DFT results

Rb24La7MoSb16O48 (P-3m1) by DFT-r2SCAN (remark: the magnetic order is undecided) -> maximum local moment m_max 1.77 Bohr magnetons, net magnetization 0.02 T
B2 CaCd (Pm-3m) by DFT-r2SCAN -> magnetic moment per atom 0.00 μB per atom
Ag8Sn3WTe4S8 (Cm) by r2SCAN+rVV10 -> K0 37 GPa
moissanite-6H (SiC), substitutional Sc on the Si site (Sc_Si) by the study of a defect (r2SCAN, along one configuration coordinate) -> FWHM of the defect emission band at 300 K 0.43 eV, Huang-Rhys factor of the defect 4.6
pyrite-type ZnSe2 (Pa-3) by DFT-HSE06 -> calculated band gap 1.67 eV
SrTaRh2 (P4/mmm), (001) surface by DFT-r2SCAN -> WF 2.10 eV
perovskite SmCrO3 by DFT-r2SCAN -> lowest optical phonon frequency at Γ 95 cm⁻¹
CuSn8Ge15O48 (P1) by DFT-r2SCAN (remark: the magnetic order is undecided) -> magnetic moment per atom 0.04 μB per atom